Computed values

SnAsI in R3m, rhombohedral | HSE06+D3 | net moment: 0.00 μB/atom
TlAcTe2 in R-3m, rhombohedral | r²SCAN | electronic permittivity: 7.71
RbLi2AcF6 in P4/mmm, tetragonal | r²SCAN | energy of formation: -3.67 eV/atom
Li5Cu3Co2O10 in R-3m | r2SCAN+U | density: 5.03 g/cm³ | energy above competing phases: 16 meV/atom
CdSn4Te5 in P3m1 | r2SCAN+rVV10 | lowest optical vibration at Γ: 20 cm⁻¹ | highest vibration at Γ, with the longitudinal shift: 173 cm⁻¹
CaMg2Cl6 in P-31m | r²SCAN | density: 2.36 g/cm³ | energy above competing phases: 6 meV/atom | cohesive energy: 3.83 eV/atom
BaTl3 in P6_3/mmc, hexagonal | phonons alone in r2SCAN, at 300 K | mean free path of electrons at 300 K in r2SCAN: 3.5 nm
Li6BeO4 in P6_3mc, hexagonal | r²SCAN | net moment: 0.00 μB/atom
LaCoGeSi2 in I4mm, tetragonal | r²SCAN | volume: 17.3 Å³/atom
YAgS2 in R-3m, rhombohedral | r²SCAN | hole mass in the heaviest direction: 0.76 mₑ | holes' distance to the next band at their edge: 0.39 eV | least vertical distance from the electrons' band to the next, near its edge: 1.28 eV | holes' least distance to the next band, among the states near their edge: 0.00 eV | distance from the electrons' edge to the other spin's: 0.00 eV | distance from the holes' edge to the other spin's: 0.00 eV
CaPt6B4 in P-3m1, trigonal | r2SCAN+rVV10, for the best-conducting or the mean polarisation | energy of the lowest plasmon for the best-conducting or the mean polarisation: 16.12 eV
RhSiS in P2_1/c, monoclinic | r²SCAN | energy of formation: -0.73 eV/atom
LaZn2Al2 in I4/mmm | r²SCAN | phonon-limited resistivity at 300 K along the best direction in r2SCAN: 11.56 μΩ cm | ratio of the highest to the lowest resistivity by direction in r2SCAN: 1.99 | phonon-limited resistivity at 77 K by Ziman's formula in r2SCAN: 2.15 μΩ cm | rise of the phonon-limited resistivity with temperature at 300 K in r2SCAN: 0.37 % per K | Drude lifetime of the electrons at 300 K in r2SCAN: 15.3 fs | plasma energy in r2SCAN: 4.81 eV
PbS in Cmcm, orthorhombic | PBEsol, of the electrons alone, at long wavelengths | refractive index: 3.944 | birefringence: 0.803; vs lab value: PbS (Fm-3m): refractive index 4.29 (at 619.9 nm)
LiMgGaTeO6 in R3 | a calculation of effective masses (r2SCAN on HSE06's structure, without spin-orbit coupling) | hole mass in the heaviest direction: 6.43 mₑ | holes' distance to the next band at their edge: 0.10 eV | least vertical distance from the electrons' band to the next, near its edge, in r2SCAN: 4.63 eV
AgSb2Se3Cl in P21/m | r2SCAN+rVV10 (remark: without LO-TO splitting) | top optical phonon: 221 cm-1
NaAgCo2O4 in P-6m2, hexagonal, temperature: 300 | Boltzmann equation in PET-MAD, on a structure that the potential relaxed and DFT didn't | mean lattice thermal conductivity at 300 K by the Boltzmann equation in a learned potential: 45.83 W/(m K) | lattice thermal conductivity in its best direction at 300 K by the Boltzmann equation in a learned potential: 64.39 W/(m K) | lattice thermal conductivity in its worst direction at 300 K by the Boltzmann equation in a learned potential: 8.71 W/(m K) | ratio of the best direction's lattice thermal conductivity to the worst's at 300 K by the Boltzmann equation in a learned potential: 7.39 | mean lattice thermal conductivity with one isotope of each element at 300 K by the Boltzmann equation in a learned potential: 46.70 W/(m K) | mean width of the phonons, as a share of their frequency, at 300 K by the Boltzmann equation in a learned potential: 0.6 %
PbTeO3 in P2_1/m, monoclinic | r2SCAN, of the electrons alone, at long wavelengths | birefringence: 0.185 | refractive index: 2.244; vs lab value: PbTeO3 (plumbotellurite, α, orthorhombic): refractive index 2.23 (at 589 nm)
Y2CI in P6_3/mmc, hexagonal | r2SCAN+rVV10 | energy of formation: -0.97 eV/atom
Sc2PtCd in Fm-3m | r²SCAN | density: 8.53 g/cm³ | energy above competing phases: 61 meV/atom | cohesive energy: 4.49 eV/atom | states at Fermi level: 0.55 per eV per atom
Cs2Zn10P3Br13 in Pc, monoclinic | r2SCAN+rVV10 | energy of formation: -0.98 eV/atom
Ti2MoAl in Fm-3m | GGA-PBEsol | net moment: 0.00 μB/atom
Hg3Tl in Pm-3m, cubic | linear response in PBEsol | electron-phonon coupling λ: 1.08
La3O4Br in R-3m, rhombohedral | HSE | calculated band gap: 4.91 eV